{"compound": "CaO₆PbSnSr", "space_group": "Cm, #8", "method": "PBE+D3(BJ)", "remark": "doubtful: the cell and its end members may not have kept one structure", "E_mix (ref. Sr₂PbSnO₆ and Ca₂PbSnO₆, both C2/m) [meV per atom]": 4.047}